DFT results

According to HSE12s, CoCu8(001) [I4/mmm] (5.3-Å-thick slab) has a spin polarisation in the vicinity of the Fermi level of -1.75 % and a maximum spin magnetic moment on a single atom of 2.001 μB.
At the DFT-PBEsol level, strontium substituting for barium in Ba4Sb3 [I-43d] (1/16 substitution) shows a density of states within about 0.4 eV of the Fermi energy of 0.893 states/eV per atom.
According to mTASK, vanadium substituting for hafnium (site 2 of 2) in Hf5NbN6 [R32] (1/20 substitution) has a density of states within about 0.4 eV of the Fermi energy of 0.269 states/eV per atom.
According to DFT-HSE06, Fe2Co2Ge(0001) [R-3m] (4.1-Å-thick slab) (remark: doubtful: it includes the strain energy of another functional's geometry) has a surface energy of 2.39 J/m2.
According to DFT-r2SCAN, PtPd3P [C2/m] has a heat of formation of -0.42 eV/atom.
According to DFT-r2SCAN, aluminum substituting for cadmium in Rb2MgCdF6 [P4/mmm] (1/4 substitution) has an a of 5.928 Å, a unit-cell edge length c of 4.266 Å, an average bond length at the dopant site (6 nearest neighbors) of 1.844 Å and a volumetric strain based on volume per atom of -1.490 %.
At the DFT-r2SCAN level, a neutral antimony antisite on the arsenic site (site 2 of 3) in ordered InAs0.875Sb0.125 [I-42m] (32 atoms per supercell) shows a mean outward relaxation of the nearest neighbours around the defect of 0.124 Å and a greatest distance moved by any host atom of 0.132 Å.
According to SevenNet-l3i5 (machine-learned potential), a neutral tungsten monovacancy in TaW4 [I4/m] (25-atom simulation cell, Ta-rich chemical potentials) has a formation enthalpy of 2.95 eV.
According to DFT-r2SCAN, a neutral Zn vacancy in ZnIn2GeO6 [C2/m] (40-atom cell, from the pure elements) has a formation enthalpy of 5.74 eV.
At the DFT-r2SCAN level, BaMgIn3Ga [P3m1] shows a density of states within about 0.4 eV of the Fermi energy of 0.476 states/eV per atom and a mixing energy relative to BaMgGa4 and BaMgIn4 in the P6/mmm structure of 22.01 meV per atom.
According to DFT-r2SCAN, a neutral palladium monovacancy (site 2 of 5) in YTi3Pd12 [P4/mmm] (32-atom supercell, referenced to the pure elements) has a formation enthalpy of 2.19 eV.
At the DFT-HSE06 level, K4CdCl6 [R-3c] shows a calculated widest DOS gap near the Fermi level E_F of 5.487 eV and a calculated energy of the lowest unoccupied state relative to the highest occupied state of 5.487 eV.
At the BEEF-vdW level, rhodium substituting for cobalt in VCoPtPd [I-4m2] (1/8 substitution) (remark: doubtful: it includes the strain energy of another functional's geometry) shows a substitution energy of -0.34 eV.
According to DFT-r2SCAN, a neutral zinc monovacancy in Sc2ZnAl3 [Pmm2] (36 atoms per supercell) has a density of states within about 0.4 eV of the Fermi energy of 0.508 states/eV per atom.
According to BEEF-vdW, LuBiO3(11-20) [R3c] (11.8-Å-thick slab) has a calculated bandgap energy of 2.69 eV.
According to rev-vdW-DF2, Ti3Ni2AgAl15 [Cm] has a density of states within about 0.4 eV of the Fermi energy of 0.517 states/eV per atom.
At the DFT-PBEsol level, Ca2Al3(100) [Fdd2] (5.1-Å-thick slab) shows a surface energy of 0.91 J/m2.
According to AM05, CoNiV4Se8 [P-1] (remark: doubtful: it includes the strain energy of another functional's geometry) has a mixing energy relative to NiV2Se4 and CoV2Se4 in the C2/m structure of -0.355 meV per atom.
According to BEEF-vdW, a (110) film of SrLa4Ag5 (about 8 Å thick) has a density of states within about 0.2 eV of the Fermi energy of 1.197 states/eV per atom.
At the DFT-HSE06 level, barium substituting for lanthanum in orthorhombic LaFeO3 (1/8 substitution) shows a density of states within about 0.4 eV of the Fermi energy of 0.081 states/eV per atom, a spin polarisation in the vicinity of the Fermi level of 100 %, a total spin magnetic moment of the cell of 39 μB and a maximum spin magnetic moment on a single atom of 4.126 μB.
At the HISS level, Y6Bi5Te(010) [C2/m] (19.8-Å-thick slab) shows a calculated bandgap energy of 0.00 eV.
At the optB86b-vdW level, bismuth substituting for niobium in K2NbSnO6 [Fm-3m] (1/4 substitution) (remark: doubtful: it includes the strain energy of another functional's geometry) shows a substitution energy of 7.46 eV.
According to r2SCAN+D3(BJ), the (110) surface of Zr4CN3 [P4/mmm] (6.9 Å film) has a surface energy of 1.92 J/m2.
According to BEEF-vdW, CaGa4(100) [I4/mmm] (10.8-Å-thick slab) has a WF of 4.06 eV.